Calculated properties

Within SevenNet-l3i5 (machine-learned potential), LaOH(110) (F-43m, no. 216) (11.9 Å thick) is found to have a surface formation energy of 0.72 J m⁻².

Mg substituting for In (6-fold site) in Sr2In (P31m) (1 in 9) was studied in r2SCAN+D3(BJ)-ATM, where its mean density of states in a window of roughly ±0.4 eV centred on E_F equals 0.883 states/eV per atom.

Within DFT-HSE06, Ti6CuSe2 (P-62m, no. 189) is found to have a calculated band gap of 0.00 eV.

KBaSb (P63/mmc, no. 194) was studied in DFT-r2SCAN, where its E_f equals -1.02 eV/atom.